Simulation summary

r2SCAN+rVV10 gives (ethylcyclopentadienyl)(pyrrolyl)ruthenium adsorbed on a full inhibitor layer of bis(dimethylamino)dimethylsilane (bound by SiMe2(NMe2)2 → SiC4H12N* + C2H6N*; 1.1 per nm²) on TiN (100), bare (1.78 nm² supercell) (remark: its electronic state is in doubt) a shortest distance from the molecule's N to the surface's Ti of 3.10 Å, a Δz of the precursor's Ru from the undisturbed layer's top heavy atom, positive above it of 2.3 Å and a net QTAIM (Bader) charge of the adsorbed species of 0.00 e.